compound & space group & system & functional & remark & result \\
\hline
wurtzite GaN co-doped with Zn on 8.33% of cation sites and O on 8.33% of anion sites & - & σ = 0, Ga44Zn4N44O4 SQS (one configuration), homogeneous P reversal, wurtzite → h-BN-like → inverted wurtzite & HSE06 on r2SCAN+rVV10 geometries & - & calculated bandgap energy (at the transition state) 2.64 eV \\
a-SiCN:H with 21 at.% H (modeled as Si46N32C26H28) & - & reaction Si-N + NH3 → Si-NH2 + H-N of one molecule with one Si-N bond, attack at Si bearing 2 N and 2 C, one 1.86 Å bond chosen as representative, leaving N attached to 3 Si with its other bonds 117° and 128° from it & r2SCAN+rVV10 & the glass is a bond-switching model; other bonds change too; this glass's gap and easiest reactions may be those of defects; counted from a lower form of the glass & zero-point contribution to the precursor-state energy (referenced to the gas-phase molecule and pristine glass) 0.12 eV; ΔE_ZPE for the reaction (starting from the free gas and the empty glass) 0.18 eV \\
the gas-phase dissociative ionization e⁻ + SiH2Ph → SiHPh⁺ + H + 2 e⁻ & - & - & CCSD(T)//ωB97X-D3(BJ) & not checked against measurements & reaction threshold energy from thermochemistry at 0 K 10.72 eV \\
a C dangling bond (backed by three Si, a C adatom over a second-layer C) near the interface of nitrided SiO2 on the polar faces of 4H-SiC & - & 0.5 Å into the amorphous SiO2 from interface 1, the Si face, (0001), of 4H-SiC against nitrided SiO2, total charge +1, reaction: C-H + H in a bond of the channel → bare C + H2 & HSE06 + transition-state theory with a kT/h prefactor & one path at one site in one model; the bonds that change differ from those named; an end point may not be fully relaxed; more than one step, with one saddle converged; this method missed its lab check & decadic logarithm of the forward rate constant in 1/s, corrected for zero-point energy, at 125 °C -1.7; decadic logarithm of the forward rate constant in 1/s, corrected for zero-point energy, at 400 °C 4.5 \\
cobalt monosilicide & P2_13, No. 198 & substrate-free layer, 0.44 nm thick, parallel to the (100) plane, 8 atomic layers thick, both Co/Si surface layers 1.32 Å above the subsurface Co/Si layer as cut & RPBE on rescaled r2SCAN geometries & this method missed its lab check on elements' work functions & WF 4.63 eV \\
SiO2 glass with six Si atoms per OH group (represented by Si36O75H6) & - & one NH3 molecule, most favorable site in one cell, center to nearest glass atom 2.4 Å before insertion, shortest contact after insertion 1.62 Å for N–H & r2SCAN on r2SCAN+rVV10 geometries & not checked against measurements; the glass is a bond-switching model & insertion energy (from the gas phase, negative when bound) -0.64 eV \\
atomic O adsorbed on Ru(10-15) precovered with 1.8 (EtCp) per nm² & - & 1.69 nm² cell & optB88-vdW//rev-vdW-DF2 & the same calculation in rev-vdW-DF2 missed its lab check on clean surfaces & E_f (vs. H2O(g), H2(g)) -1.00 eV \\
gaseous In(MeCp) & - & name: (methylcyclopentadienyl)indium & ωB97M-V//ωB97X-D3(BJ) & not checked against measurements; more diffuse functions might bind the anion more; the ion is at best metastable & adiabatic EA -0.25 eV; vertical detachment energy (VDE) of the anion 0.11 eV \\
free-standing (-111) slab of monoclinic (P21/c) HfO2 with 3 cation layers & - & per face and per 44 Å² cell: 4 O exchanged, each for 2 F & HSE06 on r2SCAN+rVV10 geometries & this method missed its lab check; the k-mesh can miss a band edge & mean bulk-based ionization potential (IP) of the top and bottom surfaces 10.75 eV \\
bare NiAl(110) & - & C atom (bonded to O and Mo, and to Ni and Al of the surface; one of 2 alike) of intact adsorbed Mo(CO)6, coverage 1.08 per nm² & PBEsol ΔSCF on r2SCAN+rVV10 geometries & not checked against measurements; at best metastable, as a reacted form is lower & chemical shift ΔE_b of the C 1s photoelectron line after adding the work function of the surface without adsorbates, taking C attached to O and Mo in gas-phase Mo hexacarbonyl as zero -3.00 eV \\
adsorbate-free Co (0001) facet & - & surface Co atom (bonded to 9 Co, and to F of the adsorbate; 0.1 Å above the adsorbate-free surface's top heavy atom; one of 3 alike) beside intact adsorbed MoF6, coverage = 1.19/nm2 & r2SCAN ΔSCF on r2SCAN+rVV10 geometries & its lab check passed, but had no case like this; at best metastable, as a reacted form is lower; about the mean of a spin-split line & Co 2p3/2 BE shift from the substrate signal -0.15 eV; initial-state contribution to the substrate-referenced cobalt 2p3/2 binding-energy shift -0.19 eV; final-state contribution to the Co 2p3/2 core-level shift relative to the substrate peak 0.04 eV \\
bare TiN(100) surface & - & reaction WF6 → WF5* + F* at a full inhibitor layer of acetic acid (bound by AcOH → C2H3O2* + ½ H2; 5.6 per nm²), surface cell area 1.78 nm², p = 10 Pa & transition-state theory on r2SCAN+rVV10 & not checked against measurements; from a constrained structure, not a true saddle; other bonds change too; the inhibitors move aside, over an unknown barrier; with estimated vibrations & log10 k_r (reverse reaction, k_r in s⁻¹) at 400 °C 8.5 \\
gaseous CHF2CF2CHF2 & - & name: 1,1,2,2,3,3-hexafluoropropane & r2SCAN-D4//ωB97X-D3(BJ) & not checked against measurements; the ion is at best metastable & adiabatic electron affinity (optimised anion fragmented but still loosely held together) 0.09 eV; E(neutral) − E(anion) at the optimised anion geometry (weakly bound fragments) 4.40 eV \\
LiRh3 & Imm2, No. 44 & DFT-r2SCAN optimised structure, a_0 < c_0 < b_0 & LAK & - & Fermi velocity averaged over the Fermi surface 5.96 ×10⁵ m/s \\
substitutional H on an O site (H_O) in low-density amorphous InGaZnO4 (4.75 g/cm³) & - & E_F − E_CBM = 0, vs. ½O2 and ½H2 & DFT-HSE06 & a learned potential made the glass; not checked against measurements; some of its traps are shallow in r2SCAN, and may ionise in a larger cell & standard deviation of the defect formation energy across sites (q = -1) 0.52 eV \\
m-phase HfO2 (P21/c) containing indium at 12.5% and tantalum at 12.5% of all cations & - & fully relaxed, single Hf24In4Ta4O64 SQS & DFT-r2SCAN & not checked against measurements & mean optical dielectric constant 4.64 \\
amorphous SiO2 with 1.4 free OH per nm² & - & ligand transfer O* + Hacac → O-H* + acac*, which hands acac to a top Si atom (originally bonded to 4 O), 1.45 nm² cell & r2SCAN+rVV10 & one patch of a glass that a learned potential made; the site is in a strained three-membered ring; the surface is metastable, as it has a lower form & atomic charge of the reacting Si atom at the transition state from Bader analysis 3.33 e; atomic charge of the reacting H atom at the transition state from Bader analysis 0.67 e \\
wet-etch step in which H3PO4 in water breaks the Si-N bond of the SiCN cluster model Si(NH2)3-NHCH3 & - & explicit solvation by 3 further H2O, 1 mol dm⁻³ etchant, associative mechanism as an alternative to the lowest route found & ωB97M-V/C-PCM//B3LYP-D4 & this method missed its lab check; ωB97M-V's Si-N barriers are far below those from measured etch rates & Gibbs free energy barrier at 25 °C (largest rise from the reactants or any preceding minimum) 60.0 kJ/mol \\
gaseous InO2 & - & name: indium dioxide & CCSD(T)//ωB97X-D3(BJ) & not checked against measurements; a ground state's spin is unsure & first adiabatic ionization energy 9.77 eV \\
Si(001)-(2×1):H & - & reaction SnCl4(g) + H* → SnCl3* + HCl(g) (exchange with a surface group; the two bonds swap partners) at a surface Si atom, 2.36 nm² surface cell & transition-state theory on ωB97M-V//r2SCAN+rVV10 & not checked against measurements; a higher saddle may lie on the way; other bonds change too & base-10 logarithm of the rate constant (s⁻¹) at 800 °C, with the adsorbed state as the initial state 7.0; base-10 logarithm of the rate constant (s⁻¹) at 1000 °C, with the adsorbed state as the initial state 7.9 \\
LaAuCd & P-62m, No. 189 & geometry optimized at the r²SCAN level & LAK & - & Fermi velocity averaged over the Fermi surface 4.29 ×10⁵ m/s \\
O vacancy near the interface of monoclinic-phase ZrO2(001) on an amorphous SiO2 layer & - & distance to interface 1 = 0.6 Å, in a-SiO2, nearest neighbors 1 × Si, 1 × Zr & DFT-HSE06 & one site in one model & total spin magnetisation in charge state -1 1 Bohr magnetons; shortest distance between neighboring atoms across the vacancy, Si-Zr, charge state -1 2.73 Å; max. Hirshfeld spin per atom (Zr, q = -1) 0.71 Bohr magnetons \\
clean Mo(110) vs. amorphous SiO2 with 4.1 OH/nm² & - & initial uptake of tricarbonyl(trimethylenemethane)ruthenium after the inhibitor 3-hexyne (100 Pa; a full layer wherever it stays), at 10 Pa precursor & transition-state theory on r2SCAN+rVV10 (no better than guessing on published processes) & this method missed its lab check on sticking probabilities; first steps on ideal surfaces, not a film's selectivity; one patch of a glass that a learned potential made; the limits are for a further step that takes 1 s or no time; the reference surface relaxed to a lower form; the slab has a lower form; this approach missed its lab check on selectivity; uptake on Mo(110) is rough & lower bound on log10 of the ratio of uptake rates, Mo(110) to SiO2, at 250 °C -11.7; lower bound on log10 of the ratio of uptake rates, Mo(110) to SiO2, at 350 °C -10.0; upper limit of the common logarithm of the uptake rate on Mo(110) divided by that on SiO2, 250 °C -10.2; upper limit of the common logarithm of the uptake rate on Mo(110) divided by that on SiO2, 350 °C -6.7 \\
trigonally bonded (sp²) a-BN & - & one HF molecule & transition-state theory on rev-vdW-DF2 on r2SCAN+rVV10 geometries & not checked against measurements; the glass is a bond-switching model; for the intact gas, which may also react with the glass; may be too low, as a cell with no path isn't counted; uncertain by an order of magnitude or more; a real film may be far more permeable; in some cells the gas reacts beyond the saddle & decadic logarithm of the gas permeability coefficient in mol/(m s Pa), low-concentration limit, 200 °C, median of 2 model cells -28.7; decadic logarithm of the gas permeability coefficient in mol/(m s Pa), low-concentration limit, 400 °C, median of 2 model cells -24.6 \\